Calculated properties

At the PBEsol level, H guest atoms at the symmetric (112̄4)[11̄00] tilt boundary of hcp Ru (GB solute coverage = 1.55 atoms nm⁻²) (remark: the same calculation in r2SCAN missed its lab check) shows a min. E_seg, E(most stable segregation site) − E(most stable site in bulk Ru) of -0.40 eV.

According to r2SCAN, the N_O-V_O associate in Ga1 In1 O4 Zn1 in P2/m (in the cation-ordered cell, at one O site with 2 Ga and 2 Zn nearest neighbours (average bond 2.03 Å) and another O site with 3 In and 1 Zn nearest neighbours (average bond 2.12 Å), spin moment 0 μB for charge +3 and 1 μB for charge +2) (remark: one charge is never the lowest (negative U); a lower electronic state was found; the pair isn't bound at some charges; an unsure charge correction; one charge would lose its carrier to a band; one vibration describes it poorly; such values missed their lab check) has a Huang–Rhys S of the final charge state +3 after a vertical transition at the geometry of charge state +2 of 30, an effective vibrational quantum ħΩ at charge +3 along the generalized coordinate Q between charge states +3 and +2 of 26 meV and an effective vibrational quantum ħΩ at charge +2 along the generalized coordinate Q between charge states +3 and +2 of 36 meV.

According to transition-state theory on r2SCAN+rVV10, the reaction O-H* + MoO2Cl2 → O-MoO2Cl* + HCl at a full inhibitor layer of CF3COOH (bound by CF3COOH + OH* → C2O2F3* + H2O; 3.4 per nm²) on amorphous SiO2 with 4.1 OH per nm² (1.45 nm² cell, gas at 10 Pa) (remark: not checked against measurements; one patch of a glass that a learned potential made; the slab has a lower form; with estimated vibrations) has a common logarithm of the net per-site reaction rate in s⁻¹ at 250 °C, competition from other reactions ignored of -9.0, a common logarithm of the net per-site reaction rate in s⁻¹ at 400 °C, competition from other reactions ignored of -7.2 and a common logarithm of the net per-site reaction rate in s⁻¹ at 550 °C, competition from other reactions ignored of -6.1.

At the ωB97M(2) with measured sublimation enthalpies level, MoO₂I₂ (g) + 3 H₂ (g) = Mo (s) + 2 H₂O (g) + 2 HI (g) (remark: the same calculation in ωB97M-V missed its lab check) shows a 298 K reaction enthalpy of -0.01 eV.

According to r2SCAN+rVV10, polar Pca2₁ orthorhombic HfO₂ (film orientation (001), biaxial strain +3%, switching mode uniform, path via tetragonal) (remark: not checked against measurements; the tetragonal structure is no minimum here, so the path may pass by others) has a switched charge density along c divided by two (Ps) of 41.3 μC/cm².

According to PBEsol, an individual Mn atom on the (100) surface of Cu (remark: the same calculation in r2SCAN+rVV10 missed its lab check on barriers) has a ΔE_hop, easy direction of 0.501 eV and an adatom–substrate atom exchange barrier of 0.916 eV.

According to rev-vdW-DF2, solid Hf(C17H29)(C7H7) (C17H29 has SMILES CC(C)c1c[c-](C(C)C)c(C(C)C)c1C(C)C, C7H7 has SMILES C1=CC=C[CH-]C=C1) (molecular crystal, space group P21/c, Z = 4 in the primitive cell, hypothetical structure based on the Zr analogue) (remark: this method missed its lab check on differences between like compounds; this functional's sublimation energies depend on the pseudopotentials) has a magnitude of the static lattice energy (vibrations neglected) of 138.6 kJ mol⁻¹, a latent heat of sublimation at 298 K, estimated by subtracting 2RT from the static energy of 133.6 kJ mol⁻¹, an intermolecular cohesive energy (molecules fixed in their crystal conformation) of 143.7 kJ mol⁻¹ and an energy of the gas-phase optimised molecule relative to the isolated molecule in its crystal conformation of -5.1 kJ mol⁻¹.

According to PBEsol on HSE06 geometries, the Pd_Si-Hᵢ associate in diamond cubic Si in Fd3̄m (charge 0, spin 1/2, about C1 symmetry, nucleus: Si with 3 Si at 2.33 to 2.37 Å, 1 Pd at 2.41 Å and 1 H at 2.57 Å, with the most spin) (remark: the isotropic part lacks core polarization) has an isotropic part of the ²⁹Si hyperfine tensor of -103 MHz and an anisotropic ²⁹Si hyperfine constant b (A∥ = a + 2b) of -22.6 MHz.